Calculations on In4ZnMgO8 in F-43m (-0.75% uniaxial strain along [111]) with r²SCAN+rVV10 yield a mean atomic volume of 12.6 A^3/atom.